First-principles data

[r²SCAN + spin-orbit coupling] La4B4Cl5 (C2/m, No. 12), r2SCAN-optimized geometry with lattice parameters b < c < a: ⟨vF⟩ = 7.28 ×10⁵ m/s
[DFT (LDA)] an 8-layer stack of BN in Ab Bc Ca Ab Bc Ca Ab Bc stacking, sites lettered from the bottom, anions in capitals (remark: not checked against measurements): average electrostatic potential at the atoms of layer 8 relative to those of layer 7 (layers numbered from the bottom) = 131.2 mV
[DFT-r2SCAN] N dopant at the O site of amorphous In-Zn-O with cation ratio In:Zn = 1:1, mean across sites (remark: a learned potential made the glass; not checked against measurements, and a related check on crystals missed; a single hole may be bound too weakly): U_eff = 0.28 eV
[ωB97M-V//ωB97X-D3(BJ)] the gas-phase dissociation SnEtCl⁺ → SnCl⁺ + C2H5 (remark: not checked against measurements): dissociation energy (T = 0 K) = 1.19 eV
[DFT-HSE06] zinc-blende Si0.5Ge0.5, interstitial vanadium, atomically ordered alloy, global-minimum geometry for each charge state q (remark: the spin is unsure; not checked against measurements): minimum principal component of the elastic dipole tensor for q = 0 (positive = expansive) = 1.2 eV, intermediate eigenvalue of the elastic dipole tensor in charge state 0 (positive for lattice expansion) = 1.2 eV, maximum eigenvalue of the elastic dipole tensor Pij for q = 0 (positive = expansive) = 3.3 eV
[ωB97X-D3(BJ)] reactant-side complex (WCl5 + Si(NH2)(OSiH3)3 → W(NH2)Cl4 + SiCl(OSiH3)3, gas phase), doublet; second reactant: a molecular model of an amino group on oxide; surface modeled: silicon oxynitride: relative entropy at 298 K and 1 bar (vs. separated reactants) = -207.0 J/(mol K), Hirshfeld fragment charge (first reactant) = -0.11 e, excess of spin-up over spin-down electrons on the first reactant's atoms = 0.98
[transition-state theory on rev-vdW-DF2//r²SCAN+rVV10] clean (110) surface of tungsten, reaction [C2H5O]* + MoCl5 → Cl* + [C2H5O]MoCl4 at a full inhibitor layer of ethanol (bound by EtOH → C2H5O* + ½ H2; 6.7 per nm²), 1.48 nm² supercell, gas pressure 10 Pa (remark: not checked against measurements; a lower path may exist; each molecule is taken to wait as the bound ion; from a constrained structure, not a true saddle; other bonds change too; with estimated vibrations): log10 kr (reverse reaction, kr in s⁻¹) at 400 °C = 0.1
[ωB97M-V//ωB97X-D3(BJ)] [Cu(NH3)]⁻ → NH3 + Cu⁻ (gas phase) (remark: not checked against measurements; the ion is at best metastable): dissociation energy (T = 0 K) = -0.33 eV
[optB88-vdW//rev-vdW-DF2] Al(C2H5)3F adsorbate on the Al/Ir-terminated IrAl(110) facet (remark: the same calculation in rev-vdW-DF2 missed its lab check; a bond is so stretched that an adsorbate may be little more than its pieces): formation energy relative to Al(s), CH4(g), HF(g) and H2(g) = 0.86 eV
[rev-vdW-DF2//r²SCAN+rVV10] dried a-SiO2 with strained, exposed Si sites and 1.4 free OH/nm², reaction SiMe3(NMe2) → SiMe3* + NMe2* (opening one of the surface's Si-O bonds; SiMe3(NMe2) = (dimethylamino)trimethylsilane), cell footprint 1.45 nm² (remark: not checked against measurements; one patch of a glass that a learned potential made; the slab has a lower form): ΔE, separated reactants → adsorbed products = -3.23 eV
[r²SCAN+rVV10] gaseous 2,4-dimethyl-1,3-pentadiene (Hdmpd), C atom (bonded to 3 C; the higher in binding energy of 2 such), isolated molecule: shortest C–C bond length = 1.34 Å, length of the longest carbon–carbon bond = 1.50 Å
[RPBE] CsCl-type ScRu (remark: not checked against measurements): ρ₀λ product (constant mean free path approximation) = 6.45 ×10⁻¹⁶ Ω m²
[DD-PBE0 on HSE06 geometries] rock-salt magnesium oxide, C_O, charge +2, spin 1, about C2v symmetry, nucleus: Mg with 5 O at 2.01 to 2.14 Å and 1 C at 2.29 Å, 2.29 Å from the atom with the most spin, mean of 2 alike (remark: this charge is never the stable one; the isotropic part lacks core polarization): ²⁵Mg Fermi contact term a_iso = -5.09 MHz, ²⁵Mg axial hyperfine parameter b (A∥ = a + 2b) = -1.04 MHz
[r²SCAN with HSE06 band edges] CuAu-ordered GaAlAs2 (P-4m2), Sb on Al's site, an ordered alloy, in the growth that favours it most, with chemical potentials relative to the elements of 0 eV for Sb and -1.25 eV for Al (remark: not checked against measurements): defect formation energy ΔHD,q (q = +2, EF = EV) = -0.14 eV, defect formation energy ΔHD,q (q = +1, EF = EV) = 0.69 eV, defect formation energy ΔHD,q (q = 0, EF = EV) = 1.98 eV, defect formation energy ΔHD,q (q = -1, EF = EV) = 3.93 eV, defect formation energy ΔHD,q (q = -2, EF = EV) = 6.11 eV, E_form (EF at midgap) = 1.61 eV
[rev-vdW-DF2] conversion of cyclo[CH2CH2CH2CHCH]* to cyclo[CH2CH2CHCHCH]* + H* over RhSi(011) (MnP prototype, Si-terminated, axes b < a < c): length of the breaking C-H bond in the transition state = 1.45 Å, imaginary frequency of the transition state (magnitude, rigid slab) = 650 cm-1, net Bader charge of the adsorbate at the transition state = -0.32 e, ZPVE correction to the forward barrier height = -0.18 eV
[transition-state theory on optB88-vdW//r²SCAN+rVV10] bare Pt(111), reaction SiMe3(NMe2) → C5H14NSi* + H* (by C-H scission; SiMe3(NMe2) = (dimethylamino)trimethylsilane), 1.07 nm² cell, gas at 10 Pa (remark: r2SCAN+rVV10 missed its lab check on sticking probabilities; assumes that the H is carried off; its electronic state is in doubt): log10 of the net rate per site in s⁻¹ at 150 °C, ignoring competing reactions = 3.9, log10 of the net rate per site in s⁻¹ at 250 °C, ignoring competing reactions = 3.3, log10 of the net rate per site in s⁻¹ at 350 °C, ignoring competing reactions = 2.3, log10 of the net rate per site in s⁻¹ at 450 °C, ignoring competing reactions = 1.7